| formula | symmetry | theory | result |
|---|---|---|---|
| ordered GeSe$_{0.75}$S$_{0.25}$ | P$\bar{1}$, No. 2 | r²SCAN+rVV10 | energy of exfoliation 29.6 meV/Å²; E$_{exf}$ per atom 125 meV/atom; ionization potential of the 2D sheet 5.09 eV; E$_{vac}$ − E$_{CBM}$ (monolayer) 3.39 eV |
| Ba8Rh2N | C2/m | r²SCAN+rVV10 | energy of exfoliation 33.9 meV/Å²; E$_{exf}$ per atom 192 meV/atom; monolayer density of states at the Fermi level 0.79 per eV per atom; single-layer work function Φ 2.57 eV; layer thickness d (between outermost atomic centres) 4.33 angstrom |